DFT results

formula	space group	theory	remark	magnetic moment [μB/atom]
CuZr6O	No. 2	r2SCAN+rVV10	-	0.0
SnHf2O5	No. 59	r2SCAN	-	0.0
Sn2Ti3O10	No. 35	HSE06	-	0.0
Mn2Fe5	P-1	r2SCAN	-	1.8
Ca6Sn2NF	Fm-3m	r2SCAN	-	0.0
Pb4TiO10	P-1	HSE06	-	0.0
RuGe4	No. 140	r2SCAN	-	0.0
Sn3PtLa3	No. 59	r2SCAN	-	0.0
BiPb4	No. 166	r2SCAN	-	0.0
PdMn5S8	No. 12	r2SCAN	the magnetic order is undecided	0.0
Cr3Fe3Li4Sb2O16	No. 8	r2SCAN	the magnetic order is undecided	0.0
AgLa3GeS7	No. 173	r2SCANh	-	0.0
SnAu5	No. 155	PBEsol	-	0.0
Zn2HgTe3	No. 9	HSE06+D3	-	0.0
Pt6FeTa	No. 123	r2SCAN	-	0.0
LiAgO	I4/mmm	r2SCAN	-	0.0
Y2Cr2O7	Fd-3m	r2SCAN	-	0.4
ZnP4	P41212	r2SCAN+rVV10	-	0.0
Hg5TeSe4	No. 160	r2SCAN+rVV10	-	0.0
CrTe5	No. 10	r2SCAN+rVV10	-	0.0
Bi5SnLa8	No. 82	r2SCAN	-	0.3
ScRh3Sn2	P-3m1	r2SCAN	-	0.0
AlAg6Li2	No. 136	r2SCAN	-	0.0
MgNaSb	No. 129	r2SCAN+rVV10	-	0.0